We ran r²SCAN on LuKGeS4 in P21 and found that its E_f is -1.41 eV/atom.

When IrAgF6 in P-1 is calculated with r²SCAN, the crystal density is 5.94 g/cc, the atomization energy per atom is 3.52 eV/atom and the density of states at the Fermi level is 0.232 per eV per atom.

We ran r²SCAN on PtNbGe in Pnma and found that its volume is 16.0 Å^3/atom.

When Zr3KI6 in P-1 (no spin) is calculated with r2SCAN+D3, the crystal density is 5.14 g/cc.

When Sc4Pt7Ga6 in Im-3m is calculated with PBEsol, quasi-harmonic to first order, the average linear thermal expansion coefficient at 300 K (PBEsol) is 10.2 ×10⁻⁶ K⁻¹, the linear thermal expansivity α averaged from 300 K to 1000 K using the PBEsol functional is 10.7 ×10⁻⁶ K⁻¹ and the thermodynamic Gruneisen parameter γth from PBEsol at T = 300 K is 2.00.

We ran G0W0 with spin-orbit coupling on K2PdBr6 in Fm-3m and found that its theoretical band-gap energy is 1.95 eV.

When GdIr3B2 in P6/mmm is calculated with r²SCAN, the crystal density is 15.62 g/cc, the decomposition energy (negative if stable) is 2 meV atom⁻¹, the atomization energy per atom is 7.03 eV/atom and the density of states at the Fermi level is 0.16 per eV per atom.

We ran r2SCAN+rVV10 on GaCuKF6 in P-421m and found that its crystal density is 3.95 g/cc, its decomposition energy (negative if stable) is 37 meV atom⁻¹ and its atomization energy per atom is 4.11 eV/atom.

We ran HSE on Bi2RbF7 in Cmm2 and found that its volume is 18.8 Å^3/atom.

When ZnPdLa in P-62m is calculated with r²SCAN, the B0 is 78 GPa.

When FeOCl in P42/m is calculated with r2SCAN+rVV10, the magnetization M is 0.00 μ_B/atom.

When epsilon-V4Ag2O11 is calculated with r²SCAN, the theoretical min. direct gap is 1.40 eV.